{"formula": "ordered Hf3Zr0.5Ti0.5N", "sg": "Fm-3m, no. 225", "xc": "SevenNet-0 (machine-learned potential)", "ΔHf [eV/atom]": -0.82}
{"formula": "Hf3Zr2Ti2N7", "sg": "C2/m, no. 12", "xc": "hybrid DFT (HSE06)", "mean density of states in a window of roughly ±0.4 eV centred on EF [states/eV per atom]": 0.333}
{"formula": "(100) SrMn2C2 surface", "sg": "I4/mmm, no. 139", "case": "thickness t = 7.1 Å", "xc": "optPBE-vdW", "magnetic moment [Bohr magnetons per atom]": 0.57}
{"formula": "(11-20) Zr2TiN surface", "sg": "P63/mmc, no. 194", "case": "thickness t = 4.8 Å", "xc": "HISS", "theoretical band gap Eg [eV]": 0.00}
{"formula": "Co7B3", "sg": "P63mc", "case": "Fe substituting for Co (site 1 of 3), 1 in 28", "xc": "BEEF-vdW", "remark": "doubtful: it includes the strain energy of another functional's geometry", "substitutional energy [eV]": -0.12}
{"formula": "cubic Hf3N4", "case": "Co_Hf, 1 out of 12", "xc": "DFT (PBEsol)", "remark": "doubtful", "total magnetic moment per cell [μB]": 0.178, "largest single-site spin moment (m_max) [μB]": 0.072}
{"formula": "Ta2Ru", "sg": "Fmmm, no. 69", "xc": "MACE-MPA-0 (machine-learned potential)", "V/N [Å3/atom]": 16.6}
{"formula": "TiZnBi", "case": "(001) surface slab, approximately 14 Å in thickness, {001}-oriented in the parent tetragonal frame, arsenic in place of the outermost bismuth", "xc": "DFT (PBEsol)", "nearest-neighbor distance averaged over all atoms [Å]": 2.729, "separation of the outermost nuclei along the surface normal [Å]": 10.31, "nearest-neighbour distance from a substitution site to the rest of the slab [Å]": 2.703}
{"formula": "Ba2Pt6AlP", "sg": "R-3m", "case": "(11-20) surface, 13.1 Å film", "xc": "hybrid DFT (HSE06)", "remark": "doubtful: it includes the strain energy of another functional's geometry", "specific surface energy [J/m^2]": 1.05}
{"formula": "CaAgZn4", "sg": "F-43m, no. 216", "case": "Zr_Ca, 1 out of 4", "xc": "DFT (PBEsol)", "mean density of states in a window of roughly ±0.4 eV centred on EF [states/eV per atom]": 0.439}
{"formula": "1T-ZrTe2", "sg": "P-3m1", "xc": "OFR2", "mean density of states in a window of roughly ±0.4 eV centred on EF [states/eV per atom]": 0.281}
{"formula": "(010) SrGaSb surface", "sg": "Pnma, no. 62", "case": "thickness t = 9.7 Å", "xc": "DFT (PBEsol)", "specific surface energy [J/m^2]": 0.70}
{"formula": "(11-20) Ta3AsP2 surface", "sg": "P-6m2, no. 187", "case": "thickness t = 8.3 Å", "xc": "r²SCAN+SOC", "workfunction [eV]": 4.33}
{"formula": "(100) CaRh2GaGe surface", "sg": "I4mm, no. 107", "case": "thickness t = 10.4 Å", "xc": "SG4", "mean density of states in a window of roughly ±0.2 eV centred on EF [states/eV per atom]": 0.569}
{"formula": "(10-10) Y3PtPd2Sn3 surface", "sg": "P-62m, no. 189", "case": "thickness t = 12.9 Å", "xc": "DFT (PBEsol)", "mean density of states in a window of roughly ±0.2 eV centred on EF [states/eV per atom]": 0.577}
{"formula": "TaWMo14", "sg": "P4/mmm, no. 123", "case": "Nb_Mo (site 3 of 5), 1 out of 28", "xc": "SevenNet-0 (machine-learned potential)", "substitutional energy [eV]": -0.57}
{"formula": "orthorhombic CuGeO3", "case": "Sb_Ge, with 12.5% antimony", "xc": "r²SCAN+rVV10", "remark": "not the ground state", "total magnetic moment per cell [μB]": 7.001, "largest single-site spin moment (m_max) [μB]": 0.707}
{"formula": "La5P4As", "sg": "Immm", "case": "(001) surface, 10.6 Å film", "xc": "hybrid DFT (HSE06)", "remark": "doubtful: it includes the strain energy of another functional's geometry", "specific surface energy [J/m^2]": 1.30}
{"formula": "(100) CsPbCl2Br surface", "sg": "P4/mbm, no. 127", "case": "thickness t = 7.7 Å", "xc": "DFT (r2SCAN)", "ionisation energy [eV]": 6.28}
{"formula": "Sn6GeSi5", "sg": "Pm, no. 6", "case": "F_i[0], 24 atoms/cell", "xc": "hybrid DFT (HSE06)", "mean density of states in a window of roughly ±0.4 eV centred on EF [states/eV per atom]": 0.161}
{"formula": "Sr2Sb2O2Se3", "sg": "C2/m, no. 12", "xc": "DFT (r2SCAN)", "average distance between Sr and its 3 nearest neighbours [Å]": 2.502}
{"formula": "AgCuIn2Te4", "sg": "I-42m, no. 121", "xc": "PET-OMat-S (machine-learned potential)", "Hill-averaged shear modulus GH [GPa]": 15.39, "Hill-averaged Young's modulus [GPa]": 40.90, "elastic tensor component C11 [GPa]": 52.76, "elastic tensor component C12 [GPa]": 34.23, "elastic tensor component C13 [GPa]": 33.35, "elastic tensor component C33 [GPa]": 50.88}
{"formula": "(110) Pd8ZnIn2 surface", "sg": "C2/m, no. 12", "case": "thickness t = 7.8 Å", "xc": "r²SCAN+SOC", "theoretical band gap Eg [eV]": 0.00}
{"formula": "(11-20) MnFeCoNi surface", "sg": "P3m1, no. 156", "case": "thickness t = 6.1 Å", "xc": "DFT (PBEsol)", "remark": "doubtful: the cells may differ in a second way, such as a distortion that only some of them made, so their differences needn't come from the stated change", "mean density of states in a window of roughly ±0.2 eV centred on EF [states/eV per atom]": 1.128, "spin polarization near EF [%]": -44.07, "largest single-site spin moment (m_max) [μB]": 3.840}
{"formula": "Pb6SSe5", "sg": "C2/m", "xc": "hybrid DFT (HSE06)", "ΔHf [eV/atom]": -0.60}
{"formula": "Pt3Cu", "sg": "P4/mmm", "case": "(110) surface, 3.9 Å film", "xc": "r²SCAN+SOC", "remark": "doubtful", "mean density of states in a window of roughly ±0.2 eV centred on EF [states/eV per atom]": 1.376}
{"formula": "SrScSn", "sg": "P4/nmm, no. 129", "xc": "PET-OMAD-S (machine-learned potential)", "V/N [Å3/atom]": 30.0}
{"formula": "MgZn2N2", "sg": "P-3m1, no. 164", "xc": "hybrid DFT (HSE06)", "theoretical lowest direct band-gap energy E_dir [eV]": 1.473}
{"formula": "K2NiPbN6O12", "sg": "Fm-3, no. 202", "xc": "PBEsol+DMFT", "largest screened d-shell local moment in the paramagnetic phase [μB]": 1.705, "maximum instantaneous local moment of a d shell [μB]": 1.807}
{"formula": "zinc blende HgSe", "case": "Tl_Hg, 1 out of 16", "xc": "DFT (r2SCAN)", "a-axis length [Å]": 6.218, "mean distance between the dopant and its 4 nearest neighbours [Å]": 2.740, "relative variation of the volume per atom [%]": 1.279}
{"formula": "SrMgAg", "sg": "Pnma", "xc": "PET-MAD-S 1.6 (machine-learned potential)", "V/N [Å3/atom]": 27.8}
{"formula": "Rh5Ni4", "sg": "I4/mmm", "case": "(001) surface, 3.6 Å film", "xc": "hybrid DFT (HSE06)", "remark": "doubtful", "workfunction [eV]": 4.46}